r2SCAN run on WMoCrC3 [P-6, No. 174] finished: lattice constant a = 4.930 Å, lattice constant c = 2.767 Å